DFT results

According to DD-PBE0, thortveitite-type In2Si2O7 (uniaxial strain ε = -2% along [001]) (remark: doubtful: the step to a band edge, which was taken from another method's bands, may not hold here) has a calculated band-gap energy of 6.18 eV. At the HSE06 hybrid DFT level, TaNiB (Cmcm) shows a calculated band-gap energy of 0.00 eV.